Q: What does HISS give for the (0001) face of Pd$_2$Pt$_7$ (space group P$\bar{3}$1m) (6.8 Å slab)?
A: The calculated E$_g$ is 0.0 eV.

Q: What does HSE12s give for the (10$\bar{1}$1) face of Nb$_{10}$Ge$_7$ (space group P$\bar{3}$1m) (8.4 Å slab)?
A: The calculated E$_g$ is 0.0 eV.

Task: estimate the GGA-PBEsol result for the (010) surface of YbBr2 (space group Pnnm) (6.8 Å film) (remark: 4f levels left out).
Answer: calculated E$_g$ 4.5 eV

Task: estimate the HSE result for orthorhombic KLiCu₂Cl₄(001) (space group I222, #23) (thickness t = 12.0 Å).
Answer: calculated E$_g$ 3.9 eV

Q: What does PBEsol+U give for the (001) face of Er$_2$Mg (space group I4/mmm) (6.6 Å slab)?
A: The calculated E$_g$ is 0.0 eV.

Task: estimate the r²SCAN+D3(BJ) result for a nanosheet of PtSnS$_3$Se (space group Cm) (2-layer-thick film).
Answer: calculated E$_g$ 1.6 eV

Q: What does HSE give for the (11$\bar{2}$0) face of HgCdMg$_2$Se$_4$ (space group P3m1) (10.7 Å slab)?
A: The calculated E$_g$ is 2.2 eV.

Task: estimate the BEEF-vdW result for the (10-10) surface of Ru3Ir2Co (space group P-3m1) (4.6 Å film).
Answer: calculated E$_g$ 0.0 eV

Q: What does OFR2 give for ZnNi$_2$La$_2$ (space group C2/m)?
A: The calculated E$_g$ is 0.0 eV.

Q: What does HISS give for the (001) surface of TaPt8 (space group I4/mmm) (5.9 Å film)?
A: The calculated E$_g$ is 0.0 eV.

Q: What does HSE give for Ta$_2$Zr$_4$C$_5$ (space group C2/m)?
A: The calculated E$_g$ is 0.0 eV.

Task: estimate the HSE result for the (100) face of Sn$_3$K$_2$Te$_5$ (space group C2/m) (20.4 Å slab).
Answer: calculated E$_g$ 0.5 eV